DFT results

1. LaCuAlSi2 (I-4m2, No. 119): PET-OMat-S (machine-learned potential) lowest optical phonon at the zone centre (negative if imaginary) 67.16 cm⁻¹
2. YScSe2 (R3m, No. 160): PET-OMat-S (machine-learned potential) lowest optical phonon at the zone centre (negative if imaginary) 136.5 cm⁻¹
3. Y4AlCl5 (C2/m, No. 12): PET-MAD-S 1.6 (machine-learned potential) lowest optical phonon at the zone centre (negative if imaginary) 49.10 cm⁻¹
4. Sc2In3GaN6 (C2/m, No. 12): PET-OMAD-S (machine-learned potential) lowest optical phonon at the zone centre (negative if imaginary) -64.97 cm⁻¹
5. In3SnBi (C2/m, No. 12): PBEsol lowest optical phonon at the zone centre (negative if imaginary) 16.03 cm⁻¹
6. AgCu (P4/mmm, No. 123): SevenNet-l3i5 (machine-learned potential) lowest optical phonon at the zone centre (negative if imaginary) 40.79 cm⁻¹
7. Y2ScRh3 (Cmmm, No. 65): PET-OMat-S (machine-learned potential) lowest optical phonon at the zone centre (negative if imaginary) 83.16 cm⁻¹
8. Ti4IrRh (P4/mmm, No. 123): PBEsol lowest optical phonon at the zone centre (negative if imaginary) 102.0 cm⁻¹
9. SrMgCu2Zn2 (P-3m1): PBEsol lowest optical phonon at the zone centre (negative if imaginary) 88.47 cm⁻¹
10. Sr8MgIn2 (Immm, No. 71): PBEsol lowest optical phonon at the zone centre (negative if imaginary) 33.10 cm⁻¹
11. IrNi5 (C2/m): PBEsol lowest optical phonon at the zone centre (negative if imaginary) 146.0 cm⁻¹
12. MgY6Ru5 (Immm): PBEsol lowest optical phonon at the zone centre (negative if imaginary) 86.39 cm⁻¹
13. Rh2CoSe6 (C2/m, No. 12): PBEsol lowest optical phonon at the zone centre (negative if imaginary) 80.82 cm⁻¹
14. Pb5S3Se2 (C2/m, No. 12): PBEsol lowest optical phonon at the zone centre (negative if imaginary) 40.28 cm⁻¹
15. Pd2Zn5 (P4/mbm, No. 127): MACE-MPA-0 (machine-learned potential) lowest optical phonon at the zone centre (negative if imaginary) 44.49 cm⁻¹
16. Sc4Ru3Ga (R-3m, No. 166): SevenNet-l3i5 (machine-learned potential) lowest optical phonon at the zone centre (negative if imaginary) 53.85 cm⁻¹
17. CrIr2 (Cmcm): PBEsol lowest optical phonon at the zone centre (negative if imaginary) 105.9 cm⁻¹
18. Mn4FeNi5 (C2/m, No. 12): r2SCAN lowest optical phonon at the zone centre (negative if imaginary) 115.9 cm⁻¹
19. Ta2Ni3 (P4/nmm, No. 129): EAM (force field) (remark: doubtful: it relaxed to a cell whose proportions differ from the given one's by over 8%) lowest optical phonon at the zone centre (negative if imaginary) 45.97 cm⁻¹
20. In7GaSe8 (R3m, No. 160): rVV10 lowest optical phonon at the zone centre (negative if imaginary) 38.88 cm⁻¹
21. ScCu3Ga2 (P63/mmc): PBEsol lowest optical phonon at the zone centre (negative if imaginary) 60.49 cm⁻¹
22. Pd8Zn2As (Immm, No. 71): PET-OMat-S (machine-learned potential) lowest optical phonon at the zone centre (negative if imaginary) 15.24 cm⁻¹
23. Pd7Ag2 (P-31m): SevenNet-l3i5 (machine-learned potential) lowest optical phonon at the zone centre (negative if imaginary) 67.86 cm⁻¹
24. Cr2Rh3 (I4/mmm, No. 139): PET-OMat-S (machine-learned potential) lowest optical phonon at the zone centre (negative if imaginary) 107.9 cm⁻¹